Simulation summary

CaAu4As2 (space group R-3m) by DFT (r2SCAN) → volume 20.0 A^3/atom
YZr2Si2 (space group P4/mbm) by DFT (r2SCAN) → mean net atomic charge of Y from Bader analysis 1.28 e, mean net atomic charge of Zr from Bader analysis 1.05 e, mean net atomic charge of Si from Bader analysis -1.69 e
AgCuPtO4 (space group C2/m) by DFT (r2SCAN) → bulk modulus K 144 GPa
Rh2O3 (space group R-3c) by DFT (r2SCAN) → me* (∥ ab) 2.6 m_0, electron effective mass along the c axis 1.9 m_0
Sr3Ni2Cu2Sb4 (space group P-3m1) by r2SCAN+rVV10 → calculated Eg^SOC 0.00 eV
CuZnPdO4 (space group Imma) by DFT (r2SCAN) → elastic stiffness constant C11 249 GPa, elastic stiffness constant C12 107 GPa, elastic stiffness constant C13 136 GPa, elastic stiffness constant C22 301 GPa, elastic stiffness constant C23 134 GPa, elastic stiffness constant C33 220 GPa
Y2RuAu (space group P4/mmm) by DFT (r2SCAN) → spectral width of the hyperbolic regime 0.00 eV, average interband ε₂ between 800 and 2500 nm 25
NaTl3Be2F8 (space group P-3m1) by DFT (r2SCAN) → volume 15.1 A^3/atom
magnesium metaphosphate (space group C2/c) by DFT (r2SCAN) → elastic stiffness constant C46 -5.0 GPa
ZnPd(NH3)4(C2O4)2·4H2O (space group I222) by r2SCAN+rVV10 → n-type DOS effective mass 11 m_0, conduction band effective density of states Nc at room temperature 9.2e+20 cm⁻³, energy separation to the next conduction band 0.00 eV, hole effective mass 14 m_0, density-of-states mass md* for holes 14 m_0, effective DOS Nv (T = 300 K) 1.3e+21 cm⁻³
BaAg2Ta2O7 (space group I4/mmm) by DFT (r2SCAN) → bulk modulus K 160 GPa
AsN2H6 (space group P-1) by r2SCAN+rVV10 → closest N–H contact distance 1.02 Å, As–As nearest-neighbor distance 2.29 Å